Calculated properties

Formula	Space group	Method	Average volume per atom [Å³ per atom]
MgTi2Ir3	P4/mmm	DFT (r2SCAN)	15
trigonal Pu₂CeBa₃O₉	P3̄m1, no. 164	r²SCAN+U	17
tetragonal Zn₉AuRh₂	P4/mmm, no. 123	DFT (r2SCAN)	14
Ba3ScPu2O9	P3m1	r²SCAN+U	16
hexagonal Rh₄YB	P6/mmm, no. 191	DFT (r2SCAN)	15
monoclinic AgRb₄Cs₃F₈	C2/m, no. 12	DFT (r2SCAN)	23
monoclinic ScPdZnO₄	C2/c, no. 15	DFT (r2SCAN)	12
monoclinic PuLi₂K₂Se₄	C2/m, no. 12	r²SCAN+rVV10	26
orthorhombic InLiSbS₄	Imma, no. 74	DFT (r2SCAN)	22
triclinic Co₂KCsCl₈	P1̄, no. 2	r²SCAN+U+rVV10	30
orthorhombic Zn₆Fe₆Y	Immm, no. 71	DFT (r2SCAN)	14
hexagonal BiAu₂Sr₂As	P6̄m2, no. 187	r²SCAN+rVV10	27
cubic Laves phase Rh₂Sr	-	DFT (r2SCAN)	19
triclinic C₁₀H₁₀N₄O₈U	P1̄, no. 2	r²SCAN+rVV10	10
C12H16N2OS	P-1	r²SCAN+rVV10	9
Ni2CuAuZn4	R-3m	DFT (r2SCAN)	13